Calculated properties

anticotunnite Na2S, (001) slab, 16.6-Å-thick slab by PBE -> ionisation energy 3.96 eV
ZnCdGaAl3O8 [R3m] by PBEsol -> length of lattice vector a 5.842 Å, c lattice constant 14.54 Å
Nb2Cr2CN [P4mm], W_{Nb} defect (next to 4 C and 1 N), 1/8 substitution by r2SCAN+rVV10 (remark: doubtful: it includes the strain energy of another functional's geometry) -> substitution energy E_sub 1.14 eV
CaAg [Cmcm], V_{Ca}⁰ defect, 24-site supercell by PBEsol -> mean outward relaxation of the nearest neighbours around the defect 0.033 Å, maximum change in position of a host atom 0.108 Å
IrPtGeSi [P21/m], (010) surface, 5.4 Å film by PBEsol -> surface energy 1.89 J/m²
In2Al2As3Sb [Amm2] by LDA (remark: doubtful) -> V/N 26.3 Å³/atom
MnS [R-3m], C_{i}⁰ defect, 28-site supercell by rSCAN -> total spin magnetic moment of the cell 2 μB, highest spin magnetic moment among all atomic sites 4.211 μB
rock-salt TlBr, (110) slab, 4.6-Å-thick slab by HSE06@PBE -> calculated VBM–CBM gap 4.21 eV [measured: bulk TlBr (CsCl type, Pm-3m): band gap = 2.68 eV (indirect)]